1. TlLiHPO3 (C2): r²SCAN+rVV10 H a-axis RMS displacement at 298 K 0.174 Å, r.m.s. amplitude of vibration of hydrogen parallel to the b axis at 298 K 0.208 Å, rms displacement of H along c at 298 K 0.206 Å, P a-axis RMS displacement at 298 K 0.121 Å, r.m.s. amplitude of vibration of phosphorus parallel to the b axis at 298 K 0.113 Å, rms displacement of P along c at 298 K 0.112 Å
2. R-3c IrF3(01-12) on P3221 SiO2(10-10): r²SCAN+rVV10 shortest interatomic distance across the interface 1.67 Å
3. CuGeIrS4 (Imma), hole transport: HSE06+SOC thermoelectric power (TEP) at 900 K with doping of 1e+18 per cubic centimetre 748 μV K⁻¹, thermoelectric power (TEP) at 900 K with doping of 1e+19 per cubic centimetre 554 μV K⁻¹, thermoelectric power (TEP) at 900 K with doping of 1e+20 per cubic centimetre 357 μV K⁻¹, thermoelectric power (TEP) at 900 K with doping of 1e+21 per cubic centimetre 176 μV K⁻¹
4. ZrAu2Zn3 (P6/mmm): r2SCAN modulus of the gold nuclear quadrupole coupling e²Qq/h 138 MHz, highest zero-field quadrupole resonance frequency of the Au nuclei 69.0 MHz
5. RhIrB2O6 (R-3): r2SCAN Rh-site Vzz -0.75 ×10²¹ V/m², Ir-site Vzz -2.53 ×10²¹ V/m², Ir quadrupolar asymmetry parameter ηQ 0.00, modulus of the iridium nuclear quadrupole coupling e²Qq/h 49.9 MHz, highest zero-field quadrupole resonance frequency of the Ir nuclei 25.0 MHz
6. crystalline Nb3HfC4/amorphous HfO2 interface, interfacial oxygen 7 nm⁻²: r2SCAN (remark: a learned potential made the glass) vacuum WF of the gate electrode with the dielectric removed 5.490 eV
7. LuSi/AlGaN2(0001) contact: r2SCAN specific interface energy γi 0.12 J/m2
8. Mo2WTe4Se2 (P3m1): r²SCAN+SOC energy separation of the spin-split valence bands 490 meV
9. indium mononitride, native N interstitial, reservoirs: phases into which the host would decompose: r²SCAN with HSE06 band edges (remark: further charges may be stable) defect formation energy at the valence band maximum (q = +3) 1.05 eV
10. SrUO4 (R-3m): GW (G₀W₀@r²SCAN) calculated band gap 3.22 eV
11. Zn2Ba2I (R-3m): r²SCAN+rVV10 plasma energy ħω_p 2.65 eV, RMS Fermi velocity 3.67 ×10⁵ m/s, bulk resistivity × electron mean free path 30.7 ×10⁻¹⁶ Ω m², minimum plasma energy ħω_p 0.71 eV, highest plasma frequency ωp in any direction 3.21 eV, figure of merit ρλ along the optimal transport axis 21.6 ×10⁻¹⁶ Ω m²
12. Nd2AlO3N (I4mm): r2SCAN Kurtz–Perry effective second-harmonic generation coefficient dKP 7.51 pm/V, max. d_SHG (all polarizations parallel) 8.34 pm/V, Miller δ 0.082 pm/V
13. F-43m BP(100) on I4/mmm Na4OI2(001): r²SCAN+rVV10 shortest interatomic distance across the interface 3.12 Å, interface dipole (ID) 0.63 eV
14. Ag2CdSiTe4 (I-42m), neutral Cd vacancy, Cd-rich: r²SCAN+rVV10 (remark: ends as Ag on Cd's site, 4.5 Å from a vacancy of Ag) change in net magnetic moment 0.0 μB
15. NaCrVCl6 (P-31c): r²SCAN+SOC MAE per unit volume -0.0082 MJ/m³, magnetocrystalline anisotropy energy -0.0053 meV per magnetic atom
16. PuCl2F (R3m): r²SCAN+rVV10 absolute energy difference between the majority- and minority-spin VBMs 2.30 eV
17. NiCaAs (P6_3/mmc): r2SCAN daylight transmission at 10 nm thickness 50 %
18. Fe6CaGe6 (P6/mmm): r²SCAN+SOC m_orb(Fe) for M ∥ c 0.058 μB, orbital moment of Fe for a-axis magnetisation 0.058 μB
19. amorphous Sc0.9Ga0.1O1.5 gate dielectric on GaN: r2SCAN (remark: a learned potential made the glass) gate insulator density ρ_ins 3.797 g/cm3, relative permittivity of the insulating film at optical frequencies 4.108
20. IrNi2Hf3 (Cmmm), 193Ir nuclear gamma resonance (NGR) spectrum: r2SCAN Mössbauer quadrupole splitting of iridium -2.85 mm/s, Ir-site Vzz -16.6 ×10²¹ V/m², Ir quadrupolar asymmetry parameter ηQ 0.86
21. NaIrAs (P4/nmm): r2SCAN modulus of the iridium nuclear quadrupole coupling e²Qq/h 99.3 MHz, highest zero-field quadrupole resonance frequency of the Ir nuclei 49.6 MHz
22. Sc2TeSe2 (Immm), Mn substitutional on Sc: r²SCAN+rVV10 with HSE06 band edges (0/-) charge transition level above the VBM 0.23 eV, (0/-) charge transition level below the CBM 1.11 eV
23. molybdic anhydride (P6_3/m), Nb substitutional on Mo, reservoirs: phases into which the host would decompose: r²SCAN with HSE06 band edges defect formation energy at mid-gap 1.33 eV
24. Hf2ON2 (P1): r²SCAN with HSE06 band edges p-type limit of EF − EV 1.79 eV, n-type doping limit below the CBM 1.20 eV
25. CuCo4La (P-6m2): r²SCAN+SOC MAE per unit volume 1.50 MJ/m³, magnetocrystalline anisotropy energy 0.20 meV per magnetic atom, magnetic anisotropy field HK 4.8 T, hardness parameter κ 1.75, theoretical maximum energy product 122 kJ/m³
26. SnBiSbO6 (P312), Nb substitutional on Sn: r²SCAN with HSE06 band edges (remark: further charges may be stable) (+/0) charge transition level below the CBM 0.87 eV
27. CsFeC2O6 (R-3): r²SCAN+SOC μ_orb of Fe (spins ∥ [2 3 −3]) 0.016 μB, Fe orbital magnetic moment (spin quantization axis along [0.01 1 0.04]) 0.015 μB
28. AlHfAu2 (P6_3/mmc), 197Au nuclear gamma resonance (NGR) spectrum: r2SCAN Mössbauer quadrupole splitting of gold 0.12 mm/s, Au-site Vzz 1.16 ×10²¹ V/m², Au quadrupolar asymmetry parameter ηQ 0.00
29. VMgO3 (P-1): r²SCAN+U electron effective mass m* 11.00 mₑ
30. Be2PN3 (Cmc2_1), Mn substitutional on Be, at the defect's most favorable μ limit: r²SCAN with HSE06 band edges defect formation energy at the valence band maximum (q = +3) -1.24 eV, defect formation energy at the valence band maximum (q = +2) -1.17 eV, defect formation energy at the valence band maximum (q = +1) -0.17 eV
31. PtIrP (P2_1/c): r2SCAN Ir-site Vzz 9.23 ×10²¹ V/m², Ir quadrupolar asymmetry parameter ηQ 0.91, modulus of the iridium nuclear quadrupole coupling e²Qq/h 182 MHz, highest zero-field quadrupole resonance frequency of the Ir nuclei 103 MHz
32. OsMgPbO6 (P312): r2SCAN Os-site Vzz 6.20 ×10²¹ V/m², Os quadrupolar asymmetry parameter ηQ 0.00, modulus of the osmium nuclear quadrupole coupling e²Qq/h 129 MHz, highest zero-field quadrupole resonance frequency of the Os nuclei 64.5 MHz